First-principles data

compound  symmetry  system  functional  result
HfZr2Pd  Cmcm  -  PBEsol  B0 119 GPa
MnScGaS4  Pnma  gap: HSE06, wavelength: 589, thickness: 500  r²SCAN  computed Kane parameter Ep for the transition across the lowest direct bandgap 0.01 eV
tetragonal GaBP₂  P4̄m2  -  r²SCAN  net spin moment 0.00 μ_B/atom
rhombohedral Ti₃B₄N  R3̄m  -  r²SCAN  B0 266 GPa
HfGeCl6  R3  (2-1-13) surface  r²SCAN  surface energy 0.07 J/m^2
hexagonal ScHSe  P6̄m2  -  r²SCAN  mean atomic volume 13.9 Å3/atom
cubic Al₄Mg₇Ag₆Se₁₆  I4̄3m  -  r²SCAN+rVV10  calculated density 4.47 g/cm³; cohesion energy 3.63 eV atom⁻¹
orthorhombic MoB  Pnma  (101) facet  r²SCAN  surface energy 3.03 J/m^2